beta-Ga2O3 [C2/m], Ge on Ga's site next to Mg on Ga's site; HSE06 (remark: shallow levels aren't counted); most positive stable net charge 1 e; minimum stable defect charge q 0 e
Mg₃HgO₄ [Cmmm, no. 65], substitutional chlorine impurity at the oxygen site (Cl_{O}), chemical potentials from equilibrium with the compound's decomposition products, position 4i, (x, y, z) = (0, 0.24, 0); r2SCAN with HSE06 band edges; formation energy (EF = Eg/2) 2.77 eV
MnGe [P2₁3, no. 198], dilute substitutional boron impurity at the germanium site (B_{Ge}); r2SCAN; enthalpy of solution at saturation 1.95 eV; ΔV -10.1 Å³ per solute atom; magnetic moment of the solute atom 0.1 μ_B
2H-WSe2 [P63/mmc], B on W's site; DD-RSH-CAM (remark: further charges may be stable); zero-phonon energy for electron capture at a centre of charge 0 0.88 eV; relaxation energy for electron capture in charge state 0 0.09 eV; emission peak energy for radiative electron capture in charge state 0 0.79 eV; PL band width W(300 K) for electron capture by the 0 state 0.17 eV
Sc₂Co₃Ir(0001) [R3̄m, no. 166], top layer 3 Co, then Sc and, on the other side, top layer Sc, then Ir; r2SCAN; avg. surface energy γs 2.35 J m-2; tensile surface stress averaged over both faces and all in-plane directions 2.2 N/m
BiInTeS₂ [P2₁/m, no. 11], tellurium vacancy (V_{Te}); HSE06 (remark: further charges may be stable); (2+/0) charge transition level above the VBM 1.02 eV; (2+/0) charge transition level below the CBM 0.59 eV
AlN, sulfur-sulfur pair (S_{N}–S_{N}); HSE06 (remark: shallow levels aren't counted); most positive stable net charge 2 e; minimum stable defect charge q -1 e
Cd₃BeS₄ [P4̄3m, no. 215], sulfur vacancy (V_{S}); DD-RSH-CAM; (2+/0) charge transition level above the VBM 1.61 eV; (2+/0) charge transition level below the CBM 1.68 eV
Ba₃As₂P₄O₁₆ [C2/c, no. 15], substitutional germanium impurity at the arsenic site (Ge_{As}); r2SCAN with HSE06 band edges; (1+/1−) charge transition level above the VBM 2.46 eV; (1+/1−) charge transition level below the CBM 3.71 eV
ZrSnF6 [P2/c], self-trapped electron; r2SCAN+rVV10; stabilisation energy of the self-trapped state 1.06 eV; Ec − Et 2.43 eV; strain energy of the distorted lattice 1.37 eV; hopping energy barrier E_hop 0.39 eV
YAgP₂S₆ [P3̄1c, no. 163]; r2SCAN+rVV10; vertical distance between the top and bottom atoms of a layer 3.40 angstrom; single-layer strain on separation from the parent crystal 0.0 %; basal spacing of the crystal 6.50 angstrom; shortest interlayer contact 3.71 angstrom
WMoSe₄ [Cmm2, no. 35], substitutional europium impurity at the tungsten site (Eu_{W}); r2SCAN+rVV10 with HSE06 band edges; (0/1−) charge transition level above the VBM 0.35 eV; (0/1−) charge transition level below the CBM 1.14 eV; (1−/2−) charge transition level above the VBM 0.72 eV; (1−/2−) charge transition level below the CBM 0.78 eV; (2−/3−) charge transition level above the VBM 1.36 eV; (2−/3−) charge transition level below the CBM 0.14 eV
monoclinic Na₃VF₆, Na/V site exchange, charge: 0; r2SCAN+U; ΔE for site exchange of a nearby atom pair 1.84 eV
pyrochlore La₂Hf₂O₇(110) [Fd3̄m, no. 227], top layer a half-occupied layer of LaHf, then 2 O, from the bulk band edges; HSE06; valence band maximum below the vacuum level 4.99 eV
Ba₄Ti₃O₁₀ [Fmm2, no. 42], hydrogen interstitial (Hᵢ); DD-RSH-CAM; (1+/1−) charge transition level above the VBM 3.97 eV; (1+/1−) charge transition level below the CBM 1.00 eV
K₅AuP₂ [P6₃/mmc, no. 194], potassium vacancy (V_{K}), 4f site at (1/3, 2/3, 0.05), at the chemical potential limit minimizing the defect formation energy; r2SCAN+rVV10 with HSE06 band edges (remark: further charges may be stable); formation energy (EF = Eg/2) 0.49 eV
diamond-cubic C, diffusion of interstitial manganese, 1+ charge state; r2SCAN; ΔEm for 3D migration 2.13 eV
Ag2ZnSnS4 [I-4], Al on Sn's site; r2SCAN with HSE06 band edges; (0/1−) charge transition level above the VBM 0.08 eV; (0/1−) charge transition level below the CBM 1.55 eV
Mn(SO₄)₂(010) [C2/m, no. 12], top layer 2 O, then MnS₂O₄; r2SCAN+U+rVV10; specific surface energy 0.13 J m-2
Mg₂CdO₃(101̄1) [P3̄m1, no. 164], top layer a half-occupied layer of Cd, then O, from the bulk band edges; HSE06; electron affinity χ 1.99 eV
MnU2N3 [Immm], (101) surface, ending in U over N; r2SCAN; μ_loc (topmost U atoms) 1.75 μ_B; μ_loc (topmost Mn atoms) 2.48 μ_B
Zn₀.₆₃₃Mg₀.₃₆₇O [P6₃mc, no. 186], random substitutional alloy; HSE06; computed band gap with SOC 3.36 eV; computed band-gap bowing 0.52 eV
10H-ZnS, zinc vacancy (V_{Zn}), Wyckoff position 2b at (1/3, 2/3, 0.1); r2SCAN with HSE06 band edges; PL band width W(300 K) for electron capture by the -1 state 0.37 eV
Sr₂ZnS₃ [Pnma, no. 62], sulfur vacancy (V_{S}), Wyck. 4c, x/a = 0.37, y/b = 0.25, z/c = 0.57; r2SCAN with HSE06 band edges (remark: further charges may be stable); zero-phonon line energy E_ZPL for capture of a hole by the defect with charge +1 1.76 eV; relaxation energy for hole capture in charge state +1 1.14 eV; mean phonon energy ħω for hole capture at q = +1 21 meV; lower limit on the Huang–Rhys factor for hole capture by a center of charge +1 53.7; classical barrier for nonradiative hole capture in charge state +1 0.09 eV; emission maximum assuming radiative hole capture by a center of charge +1 0.62 eV